Calculated properties

[LAK] Nb3B3C (Cmcm, orthorhombic), r²SCAN meta-GGA geometry, axes labelled b, a, c from longest to shortest: average Fermi velocity = 5.84 ×10⁵ m/s